Computed values

r2SCAN+U run on triclinic MgFeVP4O14 in P1, no. 1 finished: rms displacement of O along the a axis at 298 K = 0.098 Å, RMS atomic displacement (O, b axis, 298 K) = 0.099 Å, root mean square atomic displacement (O, ∥ c, 298 K) = 0.095 Å
r2SCAN run on monoclinic K3TbP2O8 in P21/m, no. 11, 600 K finished: upper cut-off frequency enclosing 50% of the integrated spectral thermal conductivity κ(ω) = 53 cm-1, upper cut-off frequency enclosing 90% of the integrated spectral thermal conductivity κ(ω) = 248 cm-1
r2SCAN+SOC run on tetragonal GaAgGeSe4 in I-4, no. 82 finished: number density of carriers of each sign without doping at 900 K = 4.3e+15 per cm³
r2SCAN run on cubic Ga2Cu3CaSb2O12 in Pn-3, no. 201 finished: formation energy per atom = -1.65 eV/atom
r2SCAN+U run on Ca2MnHfO6 in P21/c finished: formation energy per atom = -3.14 eV/atom
r2SCAN run on hexagonal PbAl5Ba5 in P-6m2, no. 187 (remark: without LO-TO splitting) finished: ω_max(Γ) = 309 cm-1
r2SCAN run on rhombohedral Ba2NH in R-3m, no. 166 finished: average phonon frequency of the Ba atoms = 84 cm-1, average phonon frequency of the N atoms = 235 cm-1, average phonon frequency of the H atoms = 561 cm-1
r2SCAN+U and HSE06 run on rhombohedral SnCr2SrO6 in R3, no. 146 finished: εs = 12.1
HSE06 run on Ag2CrF5 in Immm finished: electronic dielectric constant = 2.74, n = 1.65, birefringence = 0.044, R (below Eg) = 0.061, clamped-ion polarisability = 9.51 Å³ per formula unit
HSE06+SOC run on Ag2GeTe2Se in Cmc21 finished: undoped electrical conductivity over relaxation time along the a axis at 300 K = 5e-05 ×10¹⁸ per Ω m s, undoped electrical conductivity over relaxation time along the a axis at 600 K = 0.022 ×10¹⁸ per Ω m s, undoped electrical conductivity over relaxation time along the a axis at 900 K = 0.17 ×10¹⁸ per Ω m s, intrinsic b-axis conductivity normalised by the relaxation time τ at 300 K = 5.7e-05 ×10¹⁸ per Ω m s, intrinsic b-axis conductivity normalised by the relaxation time τ at 600 K = 0.025 ×10¹⁸ per Ω m s, intrinsic b-axis conductivity normalised by the relaxation time τ at 900 K = 0.21 ×10¹⁸ per Ω m s
r2SCAN+SOC run on monoclinic VSr2N3 in C2/c, no. 15 finished: electrical conductivity per relaxation time σ/τ of the undoped material in its most conductive direction at 900 K = 0.00018 ×10¹⁸ per Ω m s, electrical conductivity divided by relaxation time (undoped, second-best conducting axis, 900 K) = 4.9e-05 ×10¹⁸ per Ω m s, electrical conductivity divided by relaxation time (undoped, third-best conducting axis, 900 K) = 2.2e-05 ×10¹⁸ per Ω m s
r2SCAN+SOC run on rhombohedral CsICl2 in R-3m, no. 166, free holes finished: thermopower at 300 K for a doping level of 1e+18 cm⁻³ = 685 μV/K, thermopower at 300 K for a doping level of 1e+19 cm⁻³ = 488 μV/K, thermopower at 300 K for a doping level of 1e+20 cm⁻³ = 296 μV/K, thermopower at 300 K for a doping level of 1e+21 cm⁻³ = 124 μV/K
r2SCAN run on B2 MgSc (remark: without LO-TO splitting) finished: ω_max(Γ) = 268 cm-1
r2SCAN run on orthorhombic PtMgCa in Pnma, no. 62 finished: Ca RMS displacement per axis at 0 K = 0.053 Å, Mg RMS displacement per axis at 0 K = 0.058 Å, Pt RMS displacement per axis at 0 K = 0.035 Å
r2SCAN run on rhombohedral Cr3InMg2S8 in R-3m, no. 166, 600 K finished: κ_lat (a axis) = 5.5 W/mK, b-axis lattice thermal conductivity = 5.5 W/mK, κL along c = 5.7 W/mK
r2SCAN run on monoclinic AlCu in P21/m, no. 11 finished: ħω_ph at 50% of cumulative ρ(77 K) = 13 meV